Calculated properties

Q: What does HSE give for interstitial O atom in the vicinity of the a-HfO₂/a-InGaZn₄O₇ interface (depth 0.3 Å in amorphous HfO₂ measured from interface 2, 1 O bonds in the +2 charge state, 1 Hf + 1 In + 1 Zn bonds in the -2 charge state) (remark: one site in one model; includes a wider rearrangement of the stack; the defect moves or rebonds away from this site; not converged with the cell's size; its depth differs with its charge; this method missed its lab check)?
A: The transition level above valence band of amorphous InGaZn4O7 (+1/0) is 1.67 eV, the transition level below conduction band of amorphous InGaZn4O7 (+1/0) is 0.81 eV, the transition level above valence band of amorphous HfO2 (+1/0) is 1.68 eV and the transition level below conduction band of amorphous HfO2 (+1/0) is 3.88 eV.